DFT results

With DFT-HSE06, we obtain for the triclinic RbICl (100) surface (No. 2) (13.7 Å film) a calculated direct gap Eg,dir of 2.958 eV.
Calculations on a substitutional Mn impurity at the Ir site in rhombohedral IrPtTe6 (No. 148) (1 in 4) with DFT-r2SCAN yield a mean density of states in a window of roughly ±0.4 eV centred on EF of 0.420 states/eV per atom, a spin polarization P close to the Fermi level of 1.15 %, a net spin magnetisation per cell of 2.808 μB and a largest local spin magnetic moment μ_spin of 3.376 μB.